{"compound": "amorphous Tm2Zr2O7/4H-SiC heterojunction", "method": "r²SCAN with hybrid band edges", "remark": "a learned potential made the glass; 4f levels left out", "valence band offset (VBO, barrier for holes) [eV]": 2.325}
{"compound": "amorphous Ti0.7Nd0.3O1.85 on GaN", "method": "r²SCAN with hybrid band edges", "remark": "a learned potential made the glass; 4f levels left out", "valence band offset (VBO, barrier for holes) [eV]": 0.917}